Simulation summary

## barium zinc germanate (BaZnGeO4) (P1, no. 1)
r2SCAN meta-GGA results
mass density: 5.11 g/cm3
cohesive energy (E_coh): 4.93 eV atom⁻¹

## Fe9Si13O29(OH)9N (P1, no. 1)
r2SCAN+U+rVV10 results
remark: the magnetic order is undecided
total magnetic moment per atom: 0.51 μ_B/atom

## AgMo2O7 (P-421m, no. 113)
r2SCAN+U results
mass density: 3.63 g/cm3
decomposition energy ΔE_d (compound minus competing phases): 87 meV/atom

## Bi4As2S3 (P-3m1, no. 164)
r2SCAN+rVV10 results
shear modulus: 28 GPa
elastic modulus (E): 70 GPa

## YAlF6 (R-3, no. 148)
r2SCAN meta-GGA results
formation energy from the elements: -4.14 eV atom⁻¹

## Sc3Ru2Si3 (Cmcm, no. 63)
r2SCAN meta-GGA results
shear modulus: 79 GPa
elastic modulus (E): 199 GPa

## LiBeSnPN4 (I-4)
HSE06 hybrid DFT results
theoretical band gap: 4.06 eV

## K3NiO2(001) slab (P41212, no. 92)
RPBE results
remark: relaxed again into space group P4_2/mnm, with a volume 14% larger than its try's
energy of adsorption of CO (GGA-RPBE): -1.82 eV

## chalcopyrite ZnGeP2 (I-42d)
r2SCAN+rVV10 results
mass density: 4.21 g/cm3
decomposition energy ΔE_d (compound minus competing phases): -44 meV/atom
cohesive energy (E_coh): 3.49 eV atom⁻¹
lab value: density = 4.12 g/cm³ (single crystal)

## Ta3W13SnSb (I4mm, no. 107)
r2SCAN meta-GGA results
⟨γ⟩_Wulff: 0.85 J/m^2
percentage area of the main crystallographic form in the equilibrium habit: 79 %
equilibrium crystal shape (ECS) flatness: 7.08
particle elongation (Gibbs–Wulff construction): 1
sphericity of the equilibrium crystal shape: 0.52
formation energy of a 5-nanometer particle: 0.220 eV atom⁻¹

## Co8AlTi3TcSi16O51 (P1, no. 1)
r2SCAN+U+rVV10 results
formation energy from the elements: -2.58 eV atom⁻¹

## InReN2 (I-42d, no. 122)
r2SCAN meta-GGA results
cell volume per atom: 18.1 A^3/atom

## Cd4BeS5 (I-4, no. 82)
r2SCAN+rVV10 results
shear modulus: 22 GPa
elastic modulus (E): 60 GPa

## Ni2FeAl (Fm-3m)
r2SCAN meta-GGA results
bulk modulus: 182 GPa

## Ti2Si2O7 (P-1, no. 2)
r2SCAN+U results
mass density: 3.59 g/cm3

## La2Hf3O9 (C2/c, no. 15)
HSE06 hybrid DFT results
theoretical E_g^dir: 5.87 eV
theoretical band-gap energy (incl. SOC): 5.84 eV

## Hf2MoC3 (C2/m)
r2SCAN meta-GGA results
bulk modulus: 276 GPa

## NaZr9N6S6 (P-62m)
a learned potential, on a structure that the potential relaxed and DFT didn't results
volume of the MLFF-optimized structure without DFT optimization: 16.47 A^3/atom
formation energy from a machine-learning potential on its own relaxed structure without DFT relaxation: -1.769 eV atom⁻¹
machine-learned force field energy above the hull of competing phases (MLFF-optimised geometry, not optimised by DFT): 95 meV/atom

## PrClF2 (P21/m)
HSE06 hybrid DFT results
remark: 4f levels left out
theoretical band gap: 6.81 eV

## RbHf3N4 (P63mc, no. 186)
DFT (PBEsol) results
formation energy from the elements: -1.46 eV atom⁻¹

## Ti3Si2N6 (R-3m)
r2SCAN meta-GGA results
formation energy from the elements: -1.54 eV atom⁻¹

## Sr (Fm-3m)
r2SCAN+rVV10 results
total magnetic moment per atom: 0.19 μ_B/atom

## Li3AcAs2 (P-3m1, no. 164)
r2SCAN meta-GGA results
shear modulus: 39 GPa
elastic modulus (E): 93 GPa

## cesium perrhenate (CsReO4) (Pbcn, no. 60), (101) surface
r2SCAN+rVV10 results
remark: perhaps lowered by a distortion
surface formation energy: 0.16 J/m^2

## Co4P3S (Pm, no. 6)
r2SCAN+rVV10 results
maximum on-site magnetic moment: 0.83 μ_B
magnetization: 0.25 T
modulus of the electron spin polarization P(E_F): 34 %
energy gain of the FM state over the most stable alternative spin configuration: 28 meV per magnetic atom

## NaCdIn2(PO4)3 (C2/c)
r2SCAN+rVV10 results
total magnetic moment per atom: 0.00 μ_B/atom

## PrOI (P4/nmm)
HSE06 hybrid DFT results
remark: 4f levels left out
theoretical E_g^dir: 4.87 eV
theoretical band-gap energy (incl. SOC): 4.36 eV

## strontium tungstate (SrWO4) (P21/c, no. 14)
r2SCAN+rVV10 results
theoretical band gap: 5.24 eV

## Cu2ReCl6 (P21/c, no. 14)
r2SCAN+rVV10 results
mass density: 4.37 g/cm3
decomposition energy ΔE_d (compound minus competing phases): 57 meV/atom
cohesive energy (E_coh): 3.45 eV atom⁻¹

## LaYB2O6 (P-1, no. 2)
r2SCAN meta-GGA results
cell volume per atom: 11.8 A^3/atom

## La8Ni3CoO16 (C2/m, no. 12)
r2SCAN meta-GGA results
remark: the magnetic order is undecided
maximum on-site magnetic moment: 2.37 μ_B
magnetization: 0.03 T
energy gain of the FM state over the most stable alternative spin configuration: -172 meV per magnetic atom

## Ca3MgSnTe5 (R3m)
r2SCAN meta-GGA results
theoretical E_g^dir: 1.31 eV